DFT results

- melt-quenched Ti2ON film of about 10 Å thickness between two fcc Rh(111) crystals, mean of 3 small samples, listed from the bottom up, close-packed rows parallel, the two leads aligned: DFT-r2SCAN (remark: this method missed its lab check; a learned potential made the glass) unrelaxed work of separation at the weakest rigid cut 3.49 J/m^2, relaxed work of separation at the weakest unrelaxed cut 3.30 J/m^2